Simulation summary

Within GLLB-SC, CaBaOSe [P4/mmm, #123] (at 4.5 GPa) (remark: doubtful) is found to have a directional harmonic mean hole mass ⟨1/mh*⟩⁻¹ of 1.160 m_0.

Within GLLB-SC, inverse spinel magnesium gallium oxide [Imma, #74] (uniaxial strain ∥ [010]: -2.4%) (remark: doubtful) is found to have a directional harmonic mean hole mass ⟨1/mh*⟩⁻¹ of 1.041 m_0.

ZnSn2S2Se [P3m1, #156] was studied in GGA-PBE, where its directional harmonic mean hole mass ⟨1/mh*⟩⁻¹ equals 0.885 m_0.

BiSb3Se4Te2 [Pm] (+1.5% biaxial strain in the (001) plane) was studied in PBE+D3(BJ) (remark: doubtful: the gap is so narrow that the bands may be inverted), where its directional harmonic mean hole mass ⟨1/mh*⟩⁻¹ equals 0.107 m_0.

CdLi3Na3Br8 [C2/m, #12] (-0.75% (100) biaxial strain) was studied in PW91 (remark: doubtful), where its directional harmonic mean hole mass ⟨1/mh*⟩⁻¹ equals 1.536 m_0.

Within GGA-PBEsol, TiSiC2 [P63mc, #186] (constrained to the HfSiC2 lattice) is found to have a directional harmonic mean hole mass ⟨1/mh*⟩⁻¹ of 0.848 m_0.

Within GGA-PBE, InScN2 [I-42d] is found to have a directional harmonic mean hole mass ⟨1/mh*⟩⁻¹ of 1.691 m_0.

ZnMg2O3 [P-3m1, #164] (-0.5% (11-20) biaxial strain) was studied in PBEsol+D3, where its directional harmonic mean hole mass ⟨1/mh*⟩⁻¹ equals 1.068 m_0.

Within PBEsol+D3, Cs2Pb2Cl3Br3 [P-4m2] is found to have a directional harmonic mean hole mass ⟨1/mh*⟩⁻¹ of 0.149 m_0.

sodium antimony hexafluoride [Fm-3m, #225] (uniaxial strain ∥ [110]: -0.8%) was studied in r2SCAN meta-GGA (remark: doubtful), where its directional harmonic mean hole mass ⟨1/mh*⟩⁻¹ equals 5.378 m_0.

Within GGA-PBEsol, ordered Ge0.25Si0.75O2 [C2/m, #12] (-0.75% (100) biaxial strain) is found to have a directional harmonic mean hole mass ⟨1/mh*⟩⁻¹ of 1.264 m_0, a strain-induced change in total energy of 1.676 meV per atom and an average in-plane stress (tensile positive) of -3.929 GPa.

calcite-type zinc(II) carbonate (constrained to the NiCO3 lattice) was studied in r2SCAN meta-GGA, where its directional harmonic mean hole mass ⟨1/mh*⟩⁻¹ equals 1.633 m_0.

Within GGA-PBEsol, Ba3B2As4 [P212121] (at 2 GPa) is found to have a directional harmonic mean hole mass ⟨1/mh*⟩⁻¹ of 1.742 m_0.

Within GGA-PBEsol, ordered In0.2Ga0.8N [R3m, #160] (+3% (0001) biaxial strain) is found to have a directional harmonic mean hole mass ⟨1/mh*⟩⁻¹ of 0.356 m_0, a strain-induced change in total energy of 23.35 meV per atom and an average in-plane stress (tensile positive) of 9.624 GPa.

Within GLLB-SC, TaZrGaO6 [P42nm, #102] (at 7.5 GPa) is found to have a directional harmonic mean hole mass ⟨1/mh*⟩⁻¹ of 1.976 m_0.

Within PBE+D3(BJ), LiSbO2 [P3m1, #156] (at 4 GPa) is found to have a directional harmonic mean hole mass ⟨1/mh*⟩⁻¹ of 0.249 m_0.